Computed values

formula & system & theory & remark & core-level Ru 3d5/2 binding energy (from the Fermi level, calibrated to one measured line) [eV] & core-level Ru 3d5/2 binding-energy shift (relative to the substrate's own line) [eV] & initial-state part of the Ru 3d5/2 shift (relative to the substrate's own line) [eV] & final-state (screening) part of the Ru 3d5/2 shift (relative to the substrate's own line) [eV] \\
\hline
clean Ru(0001) & surface Ru atom (bonded to H and 9 Ru, and to C of the adsorbate; level with the adsorbate-free surface's top heavy atom; one of 2 alike) beside reacted SiMe3F (split into C2H6FSi (on Ru) and CH3 (on Ru)), surface concentration Γ = 0.99 nm⁻² & r²SCAN ΔSCF on r²SCAN+rVV10 geometries & its lab check passed, but had no case like this; other products may be lower & 279.77 & -0.22 & -0.18 & -0.04 \\